Computed values

rev-vdW-DF2 run on Ti(HCl)(NH)Cl2* on N/Ti-terminated TiN(100) (remark: some starts fell apart, so it may be short-lived) finished: shortest Ti–N bond length between adsorbate and surface = 1.97 Å, minimum Ti-Ti bond length between adsorbate and surface = 2.78 Å, shortest Cl–Ti bond length between adsorbate and surface = 2.60 Å, shortest N–Ti bond length between adsorbate and surface = 2.05 Å, max. Ti-Cl bond length (adsorbate) = 2.83 Å, Cl-H bond length of the adsorbed species = 1.39 Å